## O at an interstitial site in a-Ga2O3, site optimized at q = 0 to a peroxide unit, with Ga neighbors 1.89 and 2.02 Å from one O and 1.88 and 2.05 Å from the other
r²SCAN results
remark: a learned potential made the glass; not checked against measurements, and a related check on crystals missed; a single hole may be bound too weakly; one site in one model
effective correlation energy U: -0.67 eV

## N_O in a-InGaZnO4 (cooling rate 270 K/ps), on the oxygen site formerly bound to gallium at 1.87 Å, zinc at 2.03 and 2.05 Å and indium at 2.26 Å
HISS results
remark: a learned potential made the glass; not checked against measurements, and a related check on crystals missed; a single hole may be bound too weakly; one site in one model
effective correlation energy U: -0.83 eV

## nitrogen incorporated in place of oxygen in an amorphous oxide of In, Ga and Zn in the atomic ratio 4:1:1, at the oxygen site whose three bonds to indium measured 2.08, 2.12 and 2.13 Å before defect formation
DD-PBE0 results
remark: a learned potential made the glass; not checked against measurements, and a related check on crystals missed; a single hole may be bound too weakly; one site in one model
effective correlation energy U: 1.16 eV

## near-interfacial oxygen vacancy in the HfO2/Si(001) system, interface 2 (bottom Si(001) face against a-HfO2), d = 6.6 Å into the HfO2, site bonded to 3 Hf atoms
r²SCAN results
remark: one site in one model; a lower structure may be missing; the same calculation in HSE06 missed its lab check
effective correlation energy U (charge +1): -0.13 eV

## substitutional N on the O site in amorphous In-Ga-O (In:Ga = 3:1), where the host O had one 1.93 Å bond to Ga and three bonds to In of 2.14, 2.16 and 2.27 Å
DD-PBE0 results
remark: a learned potential made the glass; not checked against measurements, and a related check on crystals missed; a single hole may be bound too weakly; one site in one model
effective correlation energy U: -0.87 eV

## substitutional N on the O site in amorphous In-Zn-O (In:Zn = 1:3), at an O site with original bond lengths of 1.98, 2.03 and 2.04 Å (Zn–O) and 2.06 Å (In–O)
DD-PBE0 results
remark: a learned potential made the glass; not checked against measurements, and a related check on crystals missed; a single hole may be bound too weakly; one site in one model
effective correlation energy U: -0.19 eV

## Si dangling bond with two Si and one O back bonds near the Si(001)/HfSiO4 interface, 0.6 Å deep in Si, interface 2, bottom Si(001)/HfSiO4 interface
TASK results
remark: one site in one model; a nearby site is lower; a lower state of another sort isn't counted; the same calculation in HSE06 failed its lab check
effective correlation energy U (charge 0): 1.01 eV

## a Si vacancy near the interface of SiO2 on 4H-SiC(11-20), 3.8 Å into the 4H-SiC from interface 2, at a site bonded to 4 C
HISS results
remark: one site in one model; the defect moves or rebonds away from this site; the same calculation in HSE06 missed its lab check
effective correlation energy U (charge +1): 0.93 eV
effective correlation energy U (charge 0): -0.35 eV
effective correlation energy U (charge -1): 0.73 eV

## missing O atom near the interface of amorphous Al2O3 with amorphous InGa3Zn2O8, interface 1, depth 3.0 Å into a-Al2O3, 3 aluminum neighbors
HISS results
remark: one site in one model; a nearby site is lower; a lower state of another sort isn't counted; a lower structure may be missing; the same calculation in HSE06 missed its lab check
effective correlation energy U (charge +1): -0.35 eV

## an O vacancy near the interface of SiO2 on Si(110), 4.7 Å into the amorphous SiO2 from interface 2, at a site bonded to 2 Si
HISS results
remark: one site in one model; the same calculation in HSE06 missed its lab check
effective correlation energy U (charge +1): -3.09 eV

## O vacancy near the interface of amorphous HfO2 on single-layer WS2, interface 1, depth 3.2 Å into a-HfO2, 3 hafnium neighbors
TASK results
remark: one site in one model; a lower structure may be missing; the same calculation in HSE06 missed its lab check
effective correlation energy U (charge +1): 1.14 eV

## nitrogen incorporated in place of oxygen in an amorphous oxide of In, Ga and Zn in the atomic ratio 3:2:1, original O-site coordination: 1 Zn + 2 In at 2.01, 2.04 and 2.10 Å, respectively
HISS results
remark: a learned potential made the glass; not checked against measurements, and a related check on crystals missed; a single hole may be bound too weakly; one site in one model
effective correlation energy U: -0.16 eV

## an O vacancy near the interface of amorphous HfO2 on amorphous In3GaZn2O8, 2.8 Å into the amorphous In3GaZn2O8 from interface 2, at a site bonded to 3 In + 1 Zn
TASK results
remark: one site in one model; a lower structure may be missing; the same calculation in HSE06 missed its lab check
effective correlation energy U (charge +1): -0.17 eV

## interstitial O in amorphous In-Ga-Zn oxide (In:Ga:Zn = 5:1:3), at a site where it rests at charge 0 as a peroxide ion, with O bonded to In at 2.17 Å, In at 2.21 Å, and O bonded to Zn at 2.00 Å, Zn at 2.07 Å, Zn at 2.19 Å
DD-PBE0 results
remark: a learned potential made the glass; not checked against measurements, and a related check on crystals missed; a single hole may be bound too weakly; one site in one model
effective correlation energy U: -0.20 eV

## interstitial H atom close to the interface of amorphous HfO2 with single-layer MoS2, in amorphous HfO2, 4.3 Å away from interface 1, relaxed coordination 1 × Hf + 1 × O in charge state +1 and 2 × Hf in charge state -1
r²SCAN+rVV10 results
remark: one site in one model; its depth differs with its charge; the same calculation in HSE06 missed its lab check
effective correlation energy U (charge 0): -3.59 eV

## interstitial H near the interface of Al2O3 on GaN(0001), 5.1 Å into the amorphous Al2O3 from interface 1, the Ga face, (0001), of GaN against Al2O3, bonded to 1 O at charge +1, bonded to 1 Al at charge -1
r²SCAN results
remark: one site in one model; includes a wider rearrangement of the stack; the H stays a proton, with its electrons on the stack's own atoms; the same calculation in HSE06 missed its lab check
effective correlation energy U (charge 0): -3.73 eV